Calculated properties

Formula; Case; Method; Remark; ⁷¹Ga quadrupolar coupling constant C_Q [MHz]
InGaZnO4 quenched into the amorphous state at 270 K ps⁻¹; Ga atom (bonded to 5 O at 1.89 to 2.09 Å), defect-free, melt-quenched sample 4; LAK on r²SCAN geometries; "such values missed their lab check; a learned potential made the glass"; 16.0